Calculated properties

* HgGeO3 in R32, at 6 GPa: r2SCAN (remark: doubtful) density of states within about 0.2 eV of the Fermi level 0.011 states/eV per atom
* monoclinic CoNi3Si4 in Pm, uniaxial strain ε = +3% along [010]: r2SCAN+rVV10 density of states within about 0.2 eV of the Fermi level 0.275 states/eV per atom
* tetragonal RuCoAl2 in P4/mmm, -0.8% isotropic strain within the (001) plane: r2SCAN density of states within about 0.2 eV of the Fermi level 0.451 states/eV per atom, mean Fermi velocity 4.784 10⁵ m/s, energy relative to the unstrained cell 2.028 meV/atom, mean in-plane stress, positive in tension -3.028 GPa
* L1₂-ordered Pt3Ag: r2SCAN density of states within about 0.2 eV of the Fermi level 0.882 states/eV per atom, mean Fermi velocity 4.351 10⁵ m/s
* Sc4YN5 in I4/mmm, +1% uniaxial strain along [001], other dimensions held: PBEsol density of states within about 0.2 eV of the Fermi level 0.029 states/eV per atom, energy relative to the unstrained cell 1.326 meV/atom, uniaxial stress, positive in tension 3.786 GPa
* hexagonal GdAuIn in P-62m, applied [11-20]–[0001] shear of +1.5%: PBE (remark: doubtful) density of states within about 0.2 eV of the Fermi level 0.507 states/eV per atom, spin polarisation near the Fermi level -25.04 %
* ZrTaN2 in P-3m1: r2SCAN density of states within about 0.2 eV of the Fermi level 0.403 states/eV per atom, mean Fermi velocity 5.155 10⁵ m/s
* CaCuO2 in P4/mmm, on the lattice of CaFeO2: PBE density of states within about 0.2 eV of the Fermi level 0.168 states/eV per atom, mean Fermi velocity 6.891 10⁵ m/s
* CdI2-type titanium(IV) telluride: PBEsol density of states within about 0.2 eV of the Fermi level 0.479 states/eV per atom, mean Fermi velocity 4.593 10⁵ m/s
* monoclinic HfMo3N4 in P2/m: r2SCAN density of states within about 0.2 eV of the Fermi level 0.429 states/eV per atom
* trigonal Ga4N3P in P3m1: PBEsol+SOC density of states within about 0.2 eV of the Fermi level 0.054 states/eV per atom
* NaTl-type LiZn in Fd-3m: r2SCAN density of states within about 0.2 eV of the Fermi level 0.292 states/eV per atom, mean Fermi velocity 10.65 10⁵ m/s
* rhombohedral NiAl3 (nickel trialuminide) in R-3m, +0.75% isotropic strain within the (0001) plane: PBE density of states within about 0.2 eV of the Fermi level 0.316 states/eV per atom
* rhombohedral NbAg in R-3m: PBE+rVV10L density of states within about 0.2 eV of the Fermi level 0.900 states/eV per atom, mean Fermi velocity 5.428 10⁵ m/s, energy relative to the Cmmm structure 36.09 meV/atom
* orthorhombic CrWN2 in Pmm2, uniaxial strain ε = +1% along [010]: r2SCAN density of states within about 0.2 eV of the Fermi level 0.639 states/eV per atom, mean Fermi velocity 3.287 10⁵ m/s, energy relative to the unstrained cell 1.661 meV/atom, uniaxial stress, positive in tension 6.094 GPa
* rhombohedral Au2InSnSb2 in R3m, uniaxial strain ε = +1.5% along [0001]: RPBE density of states within about 0.2 eV of the Fermi level 0.458 states/eV per atom
* orthorhombic FeCoB2 in Amm2, uniaxial strain ε = -2% along [100]: LDA density of states within about 0.2 eV of the Fermi level 0.645 states/eV per atom, mean Fermi velocity 2.100 10⁵ m/s, spin polarisation near the Fermi level -32.96 %, largest spin moment on one atom 0.916 μB
* rhombohedral AgPNCl in R3m: rev-vdW-DF2 density of states within about 0.2 eV of the Fermi level 0.346 states/eV per atom, mean Fermi velocity 3.820 10⁵ m/s
* chromium gallium carbide MAX phase in P6_3/mmc, uniaxial strain ε = +1.5% along [1-100]: PBEsol density of states within about 0.2 eV of the Fermi level 0.861 states/eV per atom, energy relative to the unstrained cell 2.042 meV/atom, uniaxial stress, positive in tension 4.186 GPa
* orthorhombic SrCd2S3 in Cmmm: PBEsol density of states within about 0.2 eV of the Fermi level 0.152 states/eV per atom
* TaNbVC2 in R3m, +2.25% uniaxial strain along [0001]: r2SCAN density of states within about 0.2 eV of the Fermi level 0.395 states/eV per atom, energy relative to the unstrained cell 7.121 meV/atom, uniaxial stress, positive in tension 8.368 GPa
* rhombohedral TaGe2Sb in R3m, +3% (0001) biaxial strain, out-of-plane dimension fixed: PBEsol density of states within about 0.2 eV of the Fermi level 0.582 states/eV per atom, mean Fermi velocity 3.489 10⁵ m/s, energy relative to the unstrained cell 17.82 meV/atom, mean in-plane stress, positive in tension 4.468 GPa
* trigonal SnSbCl in P3m1: SCAN (remark: doubtful) density of states within about 0.2 eV of the Fermi level 0.208 states/eV per atom
* Cu2CdSnO4 in P-3m1, at 16 GPa: PBEsol+D3(BJ) density of states within about 0.2 eV of the Fermi level 0.471 states/eV per atom, largest spin moment on one atom 0.000 μB
* GeSn4C5 in R3m: r2SCAN+rVV10 density of states within about 0.2 eV of the Fermi level 0.338 states/eV per atom
* cubic BaSrMgReO6 in F-43m: PW91 density of states within about 0.2 eV of the Fermi level 0.391 states/eV per atom, spin polarisation near the Fermi level 77.24 %, largest spin moment on one atom 0.657 μB
* orthorhombic CoPtSi2 in Pmc2_1, applied [100]–[010] shear of +3.38%: PBEsol density of states within about 0.2 eV of the Fermi level 0.232 states/eV per atom, energy relative to the unstrained cell 5.900 meV/atom, shear stress 4.252 GPa
* rhombohedral SiC (carborundum) in R3m: PBE density of states within about 0.2 eV of the Fermi level 0.220 states/eV per atom
* orthorhombic Zr3Ag3Hg2 in Pmm2: PBEsol density of states within about 0.2 eV of the Fermi level 0.620 states/eV per atom
* tetragonal RuO2 (ruthenia) in P4_2/mnm, under 3 GPa: WC density of states within about 0.2 eV of the Fermi level 0.577 states/eV per atom
* trigonal NbMoCN in P3m1: PBE density of states within about 0.2 eV of the Fermi level 0.384 states/eV per atom, mean Fermi velocity 3.282 10⁵ m/s
* C15 Laves phase BaPd2 in Fd-3m: r2SCAN (remark: doubtful) density of states within about 0.2 eV of the Fermi level 0.164 states/eV per atom